First-principles data

crystal	case	functional	remark	C 1s BE (vs. E_vac of the adsorbate-free surface, one-point calibration to experiment) [eV]
hydroxylated α-Al2O3(1-102) surface with 4.1 terminal and 4.1 bridging OH groups per nm²	C atom (bonded to 2 C and N) of intact adsorbed aniline, coverage 0.82 per nm²	r2SCAN ΔSCF on r2SCAN+rVV10 geometries	-	290.88
hydroxylated (-111) facet of m-HfO2 bearing 2.3 terminal and 2.3 bridging OH groups plus 2.3 adsorbed H2O per nm²	C atom (in C6H18N3Sn; bonded to 3 H and N; one of 6 alike) of the adsorbed product of the step O-H* + Sn(NMe2)4 → O-Sn(NMe2)3* + HNMe2, coverage 0.76 per nm²	PBEsol ΔSCF on r2SCAN+rVV10 geometries	its lab check passed, but had no case like this; the product may have lower forms	289.80
amorphous SiO2 with 4.1 OH per nm²	C atom (in C12H28HfO4; bonded to 3 H and C; one of 8 alike) of reacted Hf(OiPr)4 (split into C9H21HfO3 (on O) and C3H7O (on Si)), coverage 0.34 per nm²	r2SCAN ΔSCF on r2SCAN+rVV10 geometries	its lab check passed, but had no case like this; one small patch, and a learned potential made the glass; the surface is metastable, as it has a lower form; other products may be lower	290.05
OH-terminated m-ZrO2(-111) (4.5 bridging OH nm⁻²)	C atom (bonded to 3 H and N; the higher in binding energy of 2 such) of intact adsorbed 1,3-dimethylimidazol-2-ylidene, coverage 0.75 per nm²	r2SCAN ΔSCF on r2SCAN+rVV10 geometries	its lab check passed, but had no case like this; a bond of the surface opens	291.43
β-Si3N4(0001) with 6.0 NH2 and 6.0 NH per nm²	C atom (in a molecule with no bond to the surface; bonded to 2 O and C) of intact adsorbed EtCOOH, coverage 0.67 per nm²	PBEsol ΔSCF on r2SCAN+rVV10 geometries	its lab check passed, but had no case like this; less sure, as electrons probably drifted into a level that the hole pulls down	292.54
bare Si(100), with buckled dimers (p(2×2))	C atom (bonded to H and 2 C; one of 3 alike) of intact adsorbed phenol, coverage 0.85 per nm²	r2SCAN ΔSCF on r2SCAN+rVV10 geometries	-	289.14